- clean Nb(110), ordered monolayer of the thiol C18H38S (R-SH → RS* + ½ H2, R = octadecyl), coverage 5.21 molecules nm⁻², 2 per surface cell: rev-vdW-DF2 number of gauche defects in the tails 0 per cell, average number of bonds to the surface 4 per molecule, mean bond length between adsorbate S and surface Nb 2.66 Å
- clean Co(0001), ordered monolayer of the thiol C18H38S (R-SH → RS* + ½ H2, R = octadecyl), coverage 3.81 molecules nm⁻², 1 per surface cell: rev-vdW-DF2 number of gauche defects in the tails 0 per cell, average number of bonds to the surface 3 per molecule, mean bond length between adsorbate S and surface Co 2.24 Å
- unmodified TiN (100) surface, ordered monolayer of the carboxylic acid C13H23F3O2 (R-COOH → RCOO* + ½ H2, R = 12,12,12-trifluorododecyl), coverage 3.2 molecules nm⁻², 2 per surface cell: rev-vdW-DF2 number of gauche defects in the tails 0 per cell, average number of bonds to the surface 2 per molecule, mean bond length between adsorbate O and surface Ti 2.09 Å
- bare Rh(111), ordered monolayer of the phosphonic acid C10H6F17O3P (R-PO(OH)2 → RPO3H* + ½ H2, R = 1H,1H,2H,2H-perfluorodecyl), 3.22 molecules per nm², 2 per cell: rev-vdW-DF2 number of gauche defects in the tails 0 per cell, average number of bonds to the surface 2.5 per molecule, mean bond length between adsorbate O and surface Rh 2.20 Å
- bare CoSi2(111), ending in a Si-Co-Si trilayer, ordered monolayer of the carboxylic acid C11H5F17O2 (R-COOH → RCOO* + ½ H2, R = 1H,1H,2H,2H-perfluorodecyl), 3.28 molecules per nm², 2 per cell: rev-vdW-DF2 number of gauche defects in the tails 0 per cell, average number of bonds to the surface 2 per molecule, mean bond length between adsorbate O and surface Si 1.83 Å, adsorbate–substrate bond distance r(O–Co) 2.01 Å
- uncoated rutile-phase TiO<sub>2</sub>(110), ordered monolayer of the carboxylic acid C11H5F17O2 (R-COOH → RCOO* + H*, R = 1H,1H,2H,2H-perfluorodecyl, H* on a surface anion), coverage 2.09 molecules nm⁻², 2 per surface cell: rev-vdW-DF2 (remark: sensitive to the slab's thickness) number of gauche defects in the tails 0 per cell, average number of bonds to the surface 2 per molecule, mean bond length between adsorbate O and surface Ti 2.06 Å
- bare AlN(10-10), ordered monolayer of the sulfonic acid C4H10O3S (R-SO3H → RSO3* + H*, R = butyl, H* on a surface anion), 4.32 molecules per nm², 2 per cell: rev-vdW-DF2 number of gauche defects in the tails 0 per cell, average number of bonds to the surface 1.5 per molecule, mean bond length between adsorbate O and surface Al 1.83 Å
- uncoated rutile-phase SnO<sub>2</sub>(110), ordered monolayer of the phosphonic acid C11H26NO3P (R-PO(OH)2 → RPO3H* + H*, R = 11-aminoundecyl, H* on a surface anion), coverage 4.66 molecules nm⁻², 2 per surface cell: rev-vdW-DF2 (remark: sensitive to the slab's thickness; not every molecule is bonded to the surface; a proton has passed between the heads, so the equation gives their average form) number of gauche defects in the tails 0 per cell, average number of bonds to the surface 1 per molecule, mean bond length between adsorbate O and surface Sn 2.08 Å
- unmodified NiAl (110) surface, ordered monolayer of the phosphonic acid C10H6F17O3P (R-PO(OH)2 → RPO3* + H2, R = 1H,1H,2H,2H-perfluorodecyl), coverage 2.47 molecules nm⁻², 2 per surface cell: rev-vdW-DF2 number of gauche defects in the tails 0 per cell, average number of bonds to the surface 4 per molecule, mean bond length between adsorbate O and surface Al 1.90 Å, mean bond length between adsorbate O and surface Ni 2.16 Å
- Si(110), with one H on each top Si atom, ordered monolayer of the alkene C6H12 (Si-H* + R-CH=CH2 → Si-CH2CH2R*, R = butyl), 3.19 molecules per nm², 2 per cell: rev-vdW-DF2 number of gauche defects in the tails 0 per cell, average number of bonds to the surface 1 per molecule, mean bond length between adsorbate C and surface Si 1.92 Å
- clean Ir(111), ordered monolayer of the amine C4H11N (R-NH2 → RNH2*, R = butyl), coverage 5.24 molecules nm⁻², 1 per surface cell: rev-vdW-DF2 number of gauche defects in the tails 0 per cell, average number of bonds to the surface 1 per molecule, adsorbate–substrate bond distance r(N–Ir) 2.19 Å
- clean Al(111), ordered monolayer of the carboxylic acid C12H22O2 (R-COOH → RCOO* + ½ H2, R = undec-10-enyl), coverage 4.84 molecules nm⁻², 1 per surface cell: rev-vdW-DF2 number of gauche defects in the tails 0 per cell, average number of bonds to the surface 2 per molecule, mean bond length between adsorbate O and surface Al 1.93 Å
- unmodified RuO<sub>2</sub> (110) surface, ordered monolayer of the phosphonic acid C4H11O3P (R-PO(OH)2 → RPO3H* + H*, R = butyl, H* on a surface anion), coverage 5.1 molecules nm⁻², 2 per surface cell: rev-vdW-DF2 (remark: r2SCAN+rVV10's magnetism here may be an artefact; not every molecule is bonded to the surface; a proton has passed between the heads, so the equation gives their average form; without spin, though the layer may be magnetic) number of gauche defects in the tails 0 per cell, average number of bonds to the surface 1 per molecule, mean bond length between adsorbate O and surface Ru 2.04 Å